Computed values

Task: estimate the PBE+D3(BJ) result for bismuth incorporated on the tellurium sublattice (site 2 of 3) in Mo4 Se5 Te3 in P3m1, no. 156 (1/9 substitution).
Answer: substitutional energy 1.12 eV

Task: estimate the DFT (PBE) result for Pb substituting for Na in NaSrIn3P4 in P-43m (1 in 4).
Answer: substitutional energy 2.18 eV

Q: What does r2SCAN+D3(BJ) give for tin incorporated on the antimony sublattice (site 2 of 2) in β-antimony telluride (1/12 substitution) (remark: doubtful: it includes the strain energy of another functional's geometry)?
A: The substitutional energy is -0.33 eV.

Q: What does r2SCAN meta-GGA give for Nb substituting for Hf (next to 1 S and 5 Se) in a sheet of Hf2ZrS2Se4 (1 in 6) (remark: doubtful: it includes the strain energy of another functional's geometry)?
A: The substitutional energy is 2.25 eV.

Task: estimate the SevenNet-l3i5 (machine-learned potential) result for lead incorporated on the aluminum sublattice (site 2 of 2) in Al2 Ga3 Sb5 in Cm, no. 8 (1/6 substitution).
Answer: substitutional energy 0.58 eV

Q: What does MACE-MPA-0 (machine-learned potential) give for sulfur incorporated on the selenium sublattice (site 1 of 3) in Mo1 Nb1 Se3 Te1 in P3m1, no. 156 (1/12 substitution) (remark: doubtful: it includes the strain energy of another functional's geometry)?
A: The substitutional energy is 0.00 eV.

Q: What does DFT (PBEsol) give for tungsten incorporated on the indium sublattice in rock-salt indium nitride in Fm-3m, no. 225 (1/16 substitution)?
A: The substitutional energy is 1.38 eV.

Q: What does MACE-MPA-0 (machine-learned potential) give for Pb substituting for Al (next to 4 Ag and 8 Al) in AgAl3 in Cmmm (1 in 24)?
A: The substitutional energy is 1.11 eV.

Task: estimate the r2SCAN+rVV10 result for bismuth incorporated on the tellurium sublattice (site 3 of 3) in Mo2 S1 Te3 in P3m1, no. 156 (1/12 substitution).
Answer: substitutional energy 0.99 eV

Task: estimate the MACE-MPA-0 (machine-learned potential) result for tin incorporated on the gallium sublattice in Fe3 Ga1 in P4/mmm, no. 123 (-0.75% biaxial strain in the (001) plane, 1/8 doping).
Answer: substitutional energy 1.04 eV

Q: What does DFT (PBE) give for arsenic incorporated on the sulfur sublattice (site 3 of 5) in S5 Se1 Zn6 in P3m1, no. 156 (1/20 substitution)?
A: The substitutional energy is 2.37 eV.

Q: What does PET-OMat-S+D3(BJ) (machine-learned potential) give for silver incorporated on the zinc sublattice in Mg3 O4 Zn1 in Pm-3m, no. 221 (1/4 substitution)?
A: The substitutional energy is 3.64 eV.